{"formula": "clean TiSi₂(001) with the C54 structure", "case": "reaction [C6H6N]* + Ru(tmm)(CO)3 → [C6H6N]Ru(tmm)(CO)2* + CO (Ru(tmm)(CO)3 = tricarbonyl(trimethylenemethane)ruthenium) at a full inhibitor layer of aniline (bound by aniline → C6H6N* + H*; 4.5 per nm²), simulation cell cross-section 1.57 nm²", "xc": "r2SCAN+rVV10", "remark": "not checked against measurements; from a constrained structure, not a true saddle; the slab has a lower form", "ΔETS (vs. separated reactants) [eV]": 5.88, "barrier height measured from the adsorbed state [eV]": 6.30}